{"compound": "Ge(100)-(2×1):H,SH (one of each per dimer, SH at the same end of every dimer in a row)", "system": "band of the antisymmetric C-H stretch of CH3 bonded to Si (6 modes per cell) at the reacting site after the step S-H* + SiMe3(NMe2) → S-SiMe3* + HNMe2, A_cell = 1.3 nm²", "method": "DFT (PBEsol)", "remark": "the product may have lower forms", "intensity-weighted ⟨ν̃_harm⟩ [cm-1]": 3036}
{"compound": "a single Ru adatom at an A step (with a square microfacet), with Si in every third site of its edge, of Ru(0001)", "method": "DFT (PBEsol)", "remark": "functionals disagree on its spin; the added element's arrangement is assumed", "distance to the nearest Ru atom at the step's foot [Å]": 2.45, "q_B at the foot of the step [e]": -0.03, "absolute Hirshfeld spin magnetic moment at the base of the step [μ_B]": 0.00}
{"compound": "Hf1 O2", "space_group": "Pca2_1, orthorhombic", "system": "Zr_Hf-La_Hf pair, charge 0, spin 1/2, about C1 symmetry, nucleus: La with 8 O at 2.29 to 2.97 Å, part of the defect, 2.32 Å from the atom with the most spin", "method": "DD-PBE0 on HSE06 geometries", "remark": "a lower, rearranged state exists; the electron may be partly the host's own", "net spin within the atom's Voronoi cell [electrons]": 0.032}
{"compound": "tetragonal (P42/nmc) Hf0.5Zr0.5O2 with Y on 12.5% of the cation sites and compensating vacancies on 3.12% of the O sites", "system": "clamped to the polar phase's (001) plane at 0% biaxial strain, in its own lowest orientation, one quasi-random Hf14Zr14Y4O62 cell", "method": "r²SCAN+rVV10", "remark": "this method missed its lab check; the tetragonal cell is distorted, and is tetragonal only on average", "energy above the polar Pca2_1 film [meV per formula unit]": 6.8}
{"compound": "N2/Ni(111), clean surface", "system": "molecular adsorption, coverage 1.20 nm⁻²", "method": "RPBE", "min. d(N–Ni), adsorbate N to surface Ni [Å]": 1.83}
{"compound": "gaseous C2HCl3", "system": "name: trichloroethylene", "method": "G0W0@ωB97X-D3(BJ)//ωB97X-D3(BJ)", "remark": "not checked against measurements", "ionization energy of occupied level 11, counted from the highest, degenerate levels grouped [eV]": 23.4, "ionization energy of occupied level 12, counted from the highest, degenerate levels grouped [eV]": 25.9, "ionization energy of occupied level 13, counted from the highest, degenerate levels grouped [eV]": 26.9, "ionization energy of occupied level 14, counted from the highest, degenerate levels grouped [eV]": 28.9}
{"compound": "one adsorbed Cl atom on the bare (110) surface of RuAl", "method": "transition-state theory on rev-vdW-DF2", "remark": "the same calculation in r2SCAN+rVV10 missed its lab check on barriers", "k_hop per path along the easiest direction (T = 25 °C) [s⁻¹]": 6.3e+08, "k_hop per path along the easiest direction (T = 100 °C) [s⁻¹]": 3.4e+09, "k_hop per path along the easiest direction (T = 250 °C) [s⁻¹]": 2.3e+10, "k_hop per path along the easiest direction (T = 400 °C) [s⁻¹]": 6.8e+10}
{"compound": "Ni at the Σ27 (115)[1-10] symmetric tilt grain boundary of fcc Cu", "system": "substituted for Cu, areal solute concentration 1.0 atoms/nm²", "method": "DFT (r2SCAN)", "remark": "may depend on the cell's size; the solute's site lies off the boundary plane", "d_min(Ni-Cu) [Å]": 2.43, "net atomic charge of the Ni solute from Bader analysis [e]": -0.09, "dilation normal to the GB plane relative to the clean GB [Å]": -0.01}
{"compound": "HfZrO4", "space_group": "Pc", "system": "Fe on Hf's site, net spin 5 μB at charge +1 and 6 μB at charge 0", "method": "hybrid DFT (HSE06)", "remark": "the same atoms are lower as another defect; the spin is unsure; the host itself traps this carrier about as well", "(+1/0) donor level above the valence band [eV]": 0.66, "(+1/0) donor level below the conduction band [eV]": 4.96}
{"compound": "w-AlN", "system": "Zn_Al-Zn_Al pair, charge +1, spin 3/2, about Cs symmetry, nucleus: Al with 4 N at 1.88 to 1.89 Å, 3.73 Å from the atom with the most spin, mean of 2 alike", "method": "PBEsol on HSE06 geometries", "remark": "rough, as it's sensitive to the k-mesh; the isotropic part lacks core polarization", "²⁷Al Fermi contact coupling A_iso [MHz]": -4.51, "²⁷Al dipolar hyperfine coupling b (A_∥ = a_iso + 2b) [MHz]": 0.59}
{"compound": "a-Ga2O3", "system": "O atom (bonded to 3 Ga at 1.89 to 1.97 Å), no defects, quench #6", "method": "r²SCAN with semicore states", "remark": "such values missed their lab check; a learned potential made the glass", "¹⁷O C_Q [MHz]": 4.68}
{"compound": "monoclinic ZrO2", "space_group": "P21/c", "system": "As on Zr's site, net spin 0 μB at charge +1 and 1 μB at charge 0", "method": "DD-r²SCAN", "remark": "one charge is never the lowest (negative U)", "configuration coordinate displacement ΔQ for the +1/0 transition [amu^½ Å]": 5.16, "max. atomic displacement, +1/0 [Å]": 0.62}